DFT results

With PBEsol ΔSCF on r2SCAN+rVV10 geometries, we obtain for a surface Ge atom (bonded to H and 2 Ge, and to O of the adsorbate; 1.5 Å below the adsorbate-free surface's top heavy atom) beside reacted O2 (inserted into a surface Ge-Ge bond) on OH/H-terminated Ge(100)-(2×1) (one of each per dimer, all OH on the same side of the dimer row) (areal coverage of 0.78 per square nanometer) (remark: a 3p hole stands in for the 3d one; other products may be lower) a Ge 3d5/2 binding energy (referenced to the vacuum level of the adsorbate-free surface, calibrated to one measured line) of 34.44 eV and a Ge 3d5/2 BE shift from the substrate signal of 0.57 eV.